{"formula": "SrCuGa₂Al", "sg": "I4̄m2, #119", "xc": "r²SCAN", "reflectivity for light of wavelength 450 nm [%]": 54, "reflectivity for light of wavelength 550 nm [%]": 52, "reflectivity for light of wavelength 633 nm [%]": 45, "reflectivity for light of wavelength 650 nm [%]": 44}
{"formula": "SrIn2Al2", "sg": "I4/mmm", "xc": "r²SCAN", "Sr-4d N(E_F) per eV per Sr atom": 0.13, "In-5s N(E_F) per eV per In atom": 0.063, "In-5p N(E_F) per eV per In atom": 0.12, "Al-3p N(E_F) per eV per Al atom": 0.18}
{"formula": "AmSi₂O₂N₂", "sg": "P1, #1", "xc": "r²SCAN", "hole effective mass at 8° from the normal to the ab plane [m0]": 23}
{"formula": "Sr3TaO6", "sg": "P21/c", "xc": "r²SCAN", "total spin magnetization with SOC [μB per formula unit]": 1.00}
{"formula": "Ni₄Cu₉Al₁₁", "sg": "Cmmm, #65", "xc": "r²SCAN", "unscreened free-electron (Drude) plasma energy [eV]": 4.49, "minimum unscreened plasma energy over polarizations [eV]": 3.89, "lowest plasmon frequency [eV]": 17.11, "plasmonic figure of merit −ε′/ε″ at 633 nm": 0.17, "total solar absorptance of an opaque surface [%]": 34, "visible light transmittance of a 10 nm film [%]": 14}
{"formula": "ordered Mg₀.₅Zn₀.₅Cu₂Al", "sg": "P4/mmm, #123", "xc": "r²SCAN", "bare plasma frequency ω_pl [eV]": 7.66, "rms electron group velocity at E_F [×10⁵ m/s]": 12.7, "product of resistivity and mean free path [×10⁻¹⁶ Ω m²]": 10.8, "ω_p,min [eV]": 7.31, "ħω_p (max) [eV]": 7.83, "ρλ along the most favorable axis [×10⁻¹⁶ Ω m²]": 10.3}
{"formula": "SrPtGe", "sg": "I4₁md, #109", "xc": "r²SCAN", "L*": 72, "CIELAB a*": 3, "CIELAB b* (+ yellow, − blue)": -3, "colour coordinate C* (CIELAB)": 4}
{"formula": "Na₂NpO₄", "sg": "Pbam, #55", "xc": "r²SCAN shifted to the HSE06 gap", "long-wavelength limit of the optical refractive index n_∞": 1.91, "electronic contribution to the dielectric constant": 3.65, "refractive index at 589 nm": 1.96, "optical anisotropy Δn in the long-wavelength limit": 0.237, "birefringence value (Δn) at λ = 589 nm": 0.272, "Abbe coefficient": 27}